Computed values

QSGW with the vertex gives orthorhombic K2AuBi [Cmcm, #63] a quasiparticle band gap from QSGW including vertex corrections of 1.98 eV and a minimum vertical gap Eg,dir at the vertex-corrected QSGW level of 2.08 eV. QSGW with the vertex gives cubic Mg3ZnTe4 [P-43m, #215] a quasiparticle band gap from QSGW including vertex corrections of 3.51 eV and a minimum vertical gap Eg,dir at the vertex-corrected QSGW level of 3.51 eV. QSGW with the vertex gives rhombohedral Ta2W2O11 [R-3m, #166] a quasiparticle band gap from QSGW including vertex corrections of 5.51 eV and a minimum vertical gap Eg,dir at the vertex-corrected QSGW level of 5.53 eV. QSGW with the vertex predicts that Y5ScN6 [C2/m] has a quasiparticle band gap from QSGW including vertex corrections of 1.58 eV and a minimum vertical gap Eg,dir at the vertex-corrected QSGW level of 2.08 eV.